Relaxed structures from a DFT study of S at the (11-24)[1-100] symmetric tilt grain boundary in hcp Ru

They can include metastable forms and reference structures, such as a clean host or a free molecule. Learned potentials proposed many of the starting structures, and made any amorphous part.

A bicrystal and its third vector (Ru120S), relaxed in r2SCAN:
121
Lattice="4.6836 -6.8859 0.0002 4.6836 6.8859 -0.0004 -0.0007 -0.0011 25.8956" pbc="T T T"
Ru 4.287 -2.732 0.001
Ru 2.734 0.711 0
Ru 7.423 0.708 0
Ru 4.29 4.152 0
Ru 5.079 -5.184 1.162
Ru 1.952 -1.739 1.162
Ru 6.635 -1.741 1.161
Ru 5.078 1.702 1.162
Ru 4.279 -0.722 1.778
Ru 2.751 2.721 1.777
Ru 7.434 2.72 1.777
Ru 4.279 6.164 1.779
Ru 5.045 -3.058 2.618
Ru 1.986 0.386 2.618
Ru 6.669 0.384 2.619
Ru 5.046 3.828 2.616
Ru 4.257 -5.438 3.555
Ru 2.773 -1.997 3.557
Ru 7.458 -1.997 3.557
Ru 4.257 1.447 3.559
Ru 5.074 -0.932 4.333
Ru 1.956 2.512 4.332
Ru 6.638 2.51 4.333
Ru 5.075 5.952 4.338
Ru 4.302 -3.318 5.188
Ru 2.725 0.125 5.187
Ru 7.413 0.124 5.19
Ru 4.305 3.568 5.191
Ru 5.081 -5.694 6.006
Ru 1.951 -2.248 6.01
Ru 6.632 -2.249 6.008
Ru 5.083 1.193 6.008
Ru 4.293 -1.196 6.87
Ru 2.738 2.247 6.864
Ru 7.423 2.243 6.871
Ru 4.292 5.684 6.877
Ru 5.066 -3.573 7.687
Ru 1.963 -0.132 7.697
Ru 6.647 -0.129 7.696
Ru 5.074 3.311 7.699
Ru 4.292 -5.961 8.545
Ru 2.737 -2.505 8.548
Ru 4.297 0.926 8.533
Ru 7.414 -2.513 8.551
Ru 5.105 -1.452 9.329
Ru 1.908 1.988 9.305
Ru 6.628 2.013 9.329
Ru 5.105 5.433 9.34
Ru 2.695 -0.397 10.24
Ru 4.326 -3.849 10.262
Ru 7.397 -0.374 10.273
Ru 4.326 3.069 10.25
Ru 5.119 0.691 11.037
Ru 5.081 -6.183 11.078
Ru 1.926 -2.741 11.111
Ru 6.618 -2.712 11.097
Ru 4.292 -1.783 11.74
Ru 2.654 1.803 11.721
Ru 7.435 1.739 11.775
Ru 4.283 5.169 11.759
Ru 5.071 -4.164 12.947
Ru 6.698 -0.764 12.949
S 4.031 0.332 12.946
Ru 5.115 2.806 12.946
Ru 1.957 -0.719 12.951
Ru 7.429 1.736 14.121
Ru 4.276 5.163 14.138
Ru 4.283 -1.788 14.158
Ru 2.648 1.798 14.175
Ru 5.075 -6.187 14.816
Ru 1.919 -2.744 14.785
Ru 6.612 -2.716 14.799
Ru 5.113 0.687 14.859
Ru 4.32 -3.853 15.634
Ru 7.39 -0.378 15.623
Ru 4.319 3.064 15.646
Ru 2.687 -0.4 15.657
Ru 5.098 -1.456 16.567
Ru 1.9 1.984 16.591
Ru 6.62 2.009 16.568
Ru 5.097 5.429 16.556
Ru 2.729 -2.509 17.349
Ru 7.406 -2.517 17.346
Ru 4.285 -5.965 17.352
Ru 4.29 0.921 17.362
Ru 5.058 -3.578 18.209
Ru 1.955 -0.136 18.2
Ru 6.639 -0.133 18.201
Ru 5.066 3.307 18.197
Ru 4.285 -1.2 19.026
Ru 2.73 2.243 19.032
Ru 7.415 2.239 19.025
Ru 4.284 5.68 19.019
Ru 5.073 -5.698 19.89
Ru 1.943 -2.252 19.886
Ru 6.624 -2.253 19.888
Ru 5.075 1.189 19.888
Ru 4.294 -3.322 20.708
Ru 2.717 0.121 20.709
Ru 7.405 0.12 20.706
Ru 4.297 3.563 20.704
Ru 5.067 -0.936 21.563
Ru 1.948 2.508 21.564
Ru 6.63 2.506 21.563
Ru 5.067 5.948 21.558
Ru 4.249 -5.442 22.342
Ru 2.765 -2.001 22.34
Ru 7.45 -2.001 22.339
Ru 4.25 1.443 22.337
Ru 5.038 -3.062 23.278
Ru 1.979 0.382 23.277
Ru 6.662 0.38 23.277
Ru 5.039 3.824 23.28
Ru 4.273 -0.726 24.118
Ru 2.745 2.718 24.119
Ru 7.428 2.717 24.12
Ru 4.273 6.16 24.116
Ru 5.072 -5.188 24.734
Ru 1.946 -1.742 24.734
Ru 6.629 -1.743 24.735
Ru 5.071 1.697 24.734

A bicrystal and its third vector (Ru60S), relaxed in r2SCAN:
61
Lattice="4.6836 0 -0.0005 0 6.8859 -0.0014 -0.0026 -0.0052 26.0116" pbc="T T T"
Ru 2.736 0.711 0.001
Ru 4.288 4.154 0.001
Ru 0.392 1.702 1.162
Ru 1.947 5.147 1.162
Ru 2.745 2.722 1.775
Ru 4.277 6.165 1.778
Ru 1.981 0.384 2.623
Ru 0.357 3.828 2.619
Ru 4.253 1.453 3.553
Ru 2.768 4.894 3.554
Ru 1.951 2.515 4.33
Ru 0.386 5.955 4.337
Ru 2.723 0.126 5.188
Ru 4.299 3.569 5.189
Ru 0.395 1.191 6.009
Ru 1.946 4.638 6.014
Ru 2.73 2.25 6.858
Ru 4.29 5.691 6.868
Ru 0.385 3.313 7.69
Ru 1.96 6.758 7.698
Ru 4.289 0.929 8.531
Ru 2.729 4.385 8.546
Ru 1.929 2.007 9.312
Ru 0.41 5.438 9.348
Ru 4.324 3.059 10.231
Ru 2.702 6.513 10.241
Ru 0.421 0.674 11.03
Ru 1.93 4.165 11.105
Ru 2.671 1.817 11.772
Ru 4.284 5.099 11.771
S 4.08 0.36 13.004
Ru 0.433 2.812 13
Ru 2.045 6.098 13.016
Ru 2.664 1.803 14.24
Ru 4.277 5.086 14.245
Ru 1.924 4.153 14.906
Ru 0.416 0.663 14.981
Ru 4.32 3.048 15.781
Ru 2.696 6.5 15.771
Ru 1.923 1.994 16.701
Ru 0.404 5.426 16.665
Ru 4.283 0.917 17.481
Ru 2.723 4.374 17.467
Ru 0.379 3.301 18.323
Ru 1.955 6.746 18.315
Ru 4.285 5.679 19.145
Ru 2.725 2.238 19.154
Ru 0.389 1.18 20.004
Ru 1.94 4.626 19.999
Ru 2.717 0.114 20.825
Ru 4.293 3.557 20.824
Ru 1.945 2.503 21.683
Ru 0.38 5.942 21.675
Ru 4.247 1.441 22.46
Ru 2.762 4.881 22.458
Ru 1.976 0.373 23.39
Ru 0.352 3.815 23.394
Ru 2.739 2.71 24.239
Ru 4.271 6.153 24.233
Ru 0.386 1.689 24.851
Ru 1.942 5.136 24.851
